First-principles data

DFT (r2SCAN) gives the H interstitial complexed with the H interstitial (H_i–H_i) in cubic boron monoarsenide (charge 0, C3v symmetry, local vibrational mode: the 6th highest of 6, mostly of atoms other than the defect's H and H, in a phonon gap) (remark: its lab check passed, but had no case like this; the cell may be too small) a harmonic frequency ω of 455 cm^-1, a wavenumber ν̃ in the harmonic approximation for ²H on both H sites of the defect of 441 cm^-1 and an ω_harm (¹¹B → ¹⁰B at one B site 1.18 Å from the defect H) of 474 cm^-1.
DD-PBE0 on HSE06 geometries predicts that a substitutional Au atom complexed with the C interstitial (Au_Si–C_i) in diamond cubic elemental silicon (charge -2, spin 1/2, about Cs symmetry, nucleus: Si with 1 C at 1.81 Å and 3 Si at 2.34 to 2.42 Å, 1.81 Å from the atom with the most spin) (remark: another electronic state than HSE06's) has a local spin population from Voronoi analysis of 0.004 electrons.
scalar-relativistic MP2 predicts that an isolated pair of neutral Al and K atoms (lowest electronic state found, head-on collision, by centre-of-mass energy) (remark: not checked against measurements) has a closest-approach distance at 1000 eV of 0.4237 Å and a closest-approach distance at 3000 eV of 0.2594 Å.
DFT (LDA) predicts that silicon-doped Hf0.5Zr0.5O2 in the polar Pca2_1 phase, Si on 3.12% of cation sites (stress-free, one Zr16Hf15SiO64 SQS, monodomain, 1 = long axis, 3 = polarization direction with fluorite as the nonpolar reference) (remark: not checked against measurements) has an elastic stiffness coefficient c11 (Voigt notation) of 410 GPa, an elastic stiffness coefficient c22 (Voigt notation) of 393 GPa, an elastic stiffness coefficient c33 (Voigt notation) of 374 GPa, an elastic stiffness coefficient c23 (Voigt notation) of 137 GPa, an elastic stiffness coefficient c13 (Voigt notation) of 131 GPa and an elastic stiffness coefficient c12 (Voigt notation) of 167 GPa.
r²SCAN+rVV10 predicts that Bi_4 cluster adsorbed on Cu(111) (no reaction with the surface) (remark: this method missed its lab check; a larger cell may hold a lower, longer shape) has an energy of the heaped or upright form less the flat-lying form of 2.29 eV.
r²SCAN+rVV10 predicts that the reaction Al* + H(Me2amd)(g) → Al(Me2amd)* + H* (on O) (Me2amd = N,N'-dimethylacetamidinate) at a top Al atom (originally bonded to 3 O) on bare (0001) surface of α-Al2O3 (surface unit cell of 1.37 nm²) (remark: not checked against measurements; a state may be metastable) has a reaction energy for uptake of the ligand of -2.51 eV.
r²SCAN on r²SCAN+rVV10 geometries predicts that an N atom (bonded to 2 C and Hf, and to Mo of the surface; one of 3 alike) of intact adsorbed Hf(NMe2)4 on bare Mo(110) (coverage 0.89 per nm²) has a ground-state q_Bader(N) of -1.28 e, a Bader charge on N in the core-hole state, including the charge of the hole of -1.22 e, a number of electrons gained by the adsorbate on core-hole formation from Bader analysis, which overestimates the charge transfer of 0.60 and a range of initial-state N 1s core-level shifts among like atoms (max − min) of 0.19 eV.
DFT (r2SCAN) predicts that H interstitial defect in amorphous InGaZnO4 (charge: -1, H–Zn bond: 1.62 Å, H–Ga bond: 1.68 Å, nearest O to H: 2.46 Å) (remark: a learned potential made the glass; this method's wavenumbers just missed their lab check) has a largest harmonic wavenumber of the hydrogen vibrations of 1840 cm^-1 and a Bader atomic charge of H of -0.44 e.
hybrid DFT (HSE06) predicts that the Zn interstitial (Zn_i) in wurtzite aluminium nitride (P63mc, hexagonal) (minimum-energy geometry along the jump path) (remark: a rival form or path lies close; not checked against measurements) has a defect relaxation volume for q = 0 of 17.6 Å3.
ωB97M-V//ωB97X-D3(BJ) gives gaseous Mn(CO) (name: carbonylmanganese) a cation relaxation energy (E_relaxed − E_neutral geometry) of -0.45 eV.
r²SCAN+rVV10 with PBEsol's Born charges and ε∞ predicts that rutile-structured TiO2 with Ti-site co-substitution of 1 Sr and 2 Ta per 8-f.u. supercell (lowest-energy ordering found, stress-free Cm structure, ideal rutile setting with a ≤ b, clamped single-domain response at 0 K) (remark: this method missed its lab check; the cell is polar, so this may be a frozen ferroelectric's response; undoped rutile TiO2 comes out much too soft) has a c-axis relative permittivity between −1 and +1 MV/cm of 40.7, a change in c-axis polarization on applying 1 MV/cm along c with the stiffer polarity of 3.45 μC/cm², a stored energy density at 1 MV/cm along c (stiffer field polarity) of 1.71 J/cm³, a field-induced polarization at 1 MV/cm along c (softer field polarity) of 3.57 μC/cm² and a stored energy density at 1 MV/cm along c (softer field polarity) of 1.80 J/cm³.
G0W0 from r²SCAN + r²SCAN relaxation energies predicts that Ag replacing Ti (AgTi) in rutile (titanium(IV) oxide) (remark: less sure for a partly filled d or f shell; a charge may not be stable; the host's gap is unsure; not converged with the cell's size; not checked against measurements) has a trap level Et − Ev (0/+1) of 0.50 eV.
RPBE predicts that the C interstitial (C_i) in Ru2Si (Pnma, orthorhombic) (remark: not checked against measurements) has a ΔEf relative to the most stable C site (Ru-rich limit set by E_f = 0 for a native defect) of 0.00 eV, a ΔEf relative to the most stable C site (Si-rich limit set by E_f = 0 for a native defect) of 0.00 eV and a ΔEf relative to the most stable C site (midpoint chemical potentials) of 0.00 eV.
HSE06 on r²SCAN geometries gives Sb-substituted 4H-SiC (P63mc, dopant concentration 7.6×10²⁰ cm⁻³, 1.56% of Si positions) (ordered array of neutral impurities on hexagonal (h) sites, 4 nearest-neighbor C, pure host's r2SCAN lattice, local symmetry 3m, spin-orbit coupling neglected) (remark: not checked against measurements; another form is close in energy, and other methods may prefer it) a Fermi energy measured from the bottom of the conduction band in the dopant-free host with as many added electrons and a uniform neutralizing background of 0.291 eV.
TASK gives an interstitial H atom near the interface of a SiO2 layer on Si(111) (site in a-SiO2 at 5.3 Å from interface no. 2, bound to 1 O in the +1 state and to 1 Si in the -1 state) (remark: one site in one model; a metastable level in HSE06; the same calculation in HSE06 missed its lab check) an Et − Ev (0/-1), Si of 0.10 eV.
DFT (r2SCAN) predicts that an O atom (neighbours Zn at 1.92 Å (which has 4 O), In at 2.02 Å (4 O), In at 2.05 Å (5 O); 2.64 Å from the defect) at an O vacancy holding one H (charge +1; as H on metal; the missing O was bonded to 3 In and 1 Zn; nearest metals Zn at 2.1 Å, In at 2.1 Å, In at 2.6 Å, In at 3.1 Å and In at 3.2 Å) in amorphous In-Zn oxide (In:Zn = 1:2) (remark: not checked against measurements; a learned potential made the glass; without the cell's charged background, about 0.2 eV higher per unit of positive charge; with the core hole its sign may differ) has an O 1s XPS binding energy shift (initial-state approximation) referenced to the mean of all O sites in the defect-free film of -0.15 eV and a defect-induced initial-state shift in the O 1s binding energy of the same atom of 0.30 eV.
HSE06-D3//r²SCAN+rVV10 predicts that Me2S2 adsorbed on α-cristobalite SiO2(101) with 4.9 single silanols per nm² (non-dissociative adsorption, θ = 0.61 nm⁻²) (remark: the same calculation in r2SCAN+rVV10 missed its lab check) has an Ead (negative values indicate attraction to the surface) of -0.64 eV.
B2GP-PLYP-D3(BJ)//ωB97X-D3(BJ) predicts that gaseous Rh(C2H4)2 (name: bis(ethylene)rhodium) (remark: not checked against measurements) has a vertical ionization potential of 7.23 eV, an EA_vert of 1.38 eV, an adiabatic EA of 1.31 eV and a first VDE of the corresponding monoanion of 1.50 eV.
transition-state theory on r²SCAN+rVV10 predicts that dicarbonyl(cyclopentadienyl)cobalt adsorbed on Cu native-oxide surrogate, Cu2O(100) with 5.6 bridging OH per square nanometer (at a gas pressure of 10 Pa, in a 1.43 nm² simulation cell) (remark: not checked against measurements) has a log10 of the equilibrium site occupancy (fraction of sites) by the intact molecule at 250 °C, neglecting reactions of -6.3.
r²SCAN+rVV10//rev-vdW-DF2 predicts that Ni(tmeda)Cl2 adsorbed on Ni-terminated δ-Ni2Si(100) (axes b < a < c) (tmeda: tetramethylethylenediamine) (remark: the same calculation in rev-vdW-DF2 missed its lab check; may be bound too weakly, as this method favours another spin) has an adsorption energy, with more negative values meaning stronger binding of -2.32 eV and an energy of formation from Ni(s), CH4(g), NH3(g), HCl(g) and H2(g) of 2.75 eV.
DFT (r2SCAN) predicts that a Ga atom (neighbours O at 1.82, 1.83, 1.87 and 1.90 Å; nearest metal Zn at 3.03 Å; 4.18 Å from the defect) at interstitial H (charge 0; as H on metal; nearest metals Zn at 1.7 Å, Ga at 1.9 Å, Ga at 2.7 Å, Zn at 2.9 Å and Ga at 2.9 Å) in amorphous oxide of Ga and Zn in the atomic ratio 1:2 (remark: a learned potential made the glass; the structure isn't a minimum in HSE06; this form is never the stable one in HSE06) has a s contribution to the local spin moment in the PAW sphere of 0.001 electrons, a p spin population ρp inside the atom's PAW sphere of 0.004 electrons and a l = 2 spin population in the atom's PAW augmentation sphere of 0.002 electrons.
HSE06 on r²SCAN geometries predicts that an O atom (neighbours Zn at 1.90 Å (which has 4 O), Zn at 1.91 Å (4 O), Zn at 1.97 Å (4 O); 3.0 Å from the defect) at an O vacancy holding one H (charge -1; as H on metal; the missing O was bonded to 2 Ga and 1 Zn; nearest metals Ga at 1.6 Å, Zn at 2.0 Å, In at 3.0 Å, Zn at 3.2 Å and Zn at 3.4 Å) in amorphous 1:1:2 indium-gallium-zinc oxide (remark: such values missed their lab check; a learned potential made the glass; it may ionize in a larger cell; metals trap two of the electrons, and in HSE06 such forms are almost never as stable as charge +1; includes a lasting rearrangement of the glass) has a ¹⁷O quadrupolar coupling constant C_Q of 4.76 MHz and an EFG tensor asymmetry of 0.38.
PBE0-D3(BJ)//ωB97X-D3(BJ) gives the insertion reaction TiBr4 + SiCl2 → Ti(SiBrCl2)Br3 in the gas phase (remark: the same calculation in ωB97M-V missed its lab check on activation energies; part of the path wasn't followed, so the barrier may be higher) an activation enthalpy ΔH‡ at 298 K relative to separated reactants (singlet pathway) of 9.6 kJ mol⁻¹.
PBEsol on rescaled RPBE geometries predicts that H at a vacancy trap site in Fe (elemental iron) (Im-3m, cubic) (ferromagnetic state, H–Fe coordination number 5, including the cost of creating the vacancy, H from gaseous H2) (remark: not checked against measurements) has an energy of solution ΔE_sol (ZPE not included) of 1.86 eV and a ZPE-corrected solution energy (ZPE from RPBE) of 1.87 eV.